{"formula": "ordered Rb0.5Na0.5HgBr3(11-20)", "sg": "No. 148", "case": "3.6-Å-thick slab", "xc": "PBEsol+D3", "remark": "doubtful: it includes the strain energy of another functional's geometry", "surface energy [J/m²]": 0.2}
{"formula": "magnesium scandium selenide (MgSc5Se6)", "sg": "No. 12", "case": "(0 1 0) slab, 17.2-Å-thick slab", "xc": "r2SCAN+D3(BJ)-ATM", "remark": "doubtful: it includes the strain energy of another functional's geometry", "surface energy [J/m²]": 1.1}